Calculated properties

tetragonal HfBaN2 [P4/nmm] | r2SCAN+rVV10 | ρ 8.05 g/cc | cohesion energy 6.27 eV per atom
cubic NiMg3O4 [Pm-3m] | r2SCAN+U | ρ 4.38 g/cc | decomposition energy ΔE_d (compound minus competing phases) -6 meV/atom
La3WO6(BO3) [P63] | r²SCAN | ρ 6.60 g/cc | decomposition energy ΔE_d (compound minus competing phases) -17 meV/atom | cohesion energy 7.00 eV per atom
2H-MoSe2 [P63/mmc] | r2SCAN+D4 | ρ 6.68 g/cc | decomposition energy ΔE_d (compound minus competing phases) -238 meV/atom [experimental value: density 6.9 g/cm³]
Cs2CoCrS4 [Fddd] | r2SCAN+rVV10 | ρ 3.72 g/cc | decomposition energy ΔE_d (compound minus competing phases) 0 meV/atom | cohesion energy 3.89 eV per atom
triclinic Mg5CaTe2O12 [P1] | r²SCAN | ρ 4.38 g/cc | decomposition energy ΔE_d (compound minus competing phases) 28 meV/atom | cohesion energy 4.83 eV per atom
rhombohedral Ir2Mo3Nb3 [R32] | r²SCAN | ρ 12.21 g/cc | decomposition energy ΔE_d (compound minus competing phases) 32 meV/atom | cohesion energy 6.62 eV per atom | total density of states (TDOS) at E_F 1.06 per eV per atom
rhombohedral YGdN2 [R-3m] | GGA-PBE | ρ 7.53 g/cc | decomposition energy ΔE_d (compound minus competing phases) 3 meV/atom | cohesion energy 6.23 eV per atom | total density of states (TDOS) at E_F 0.02 per eV per atom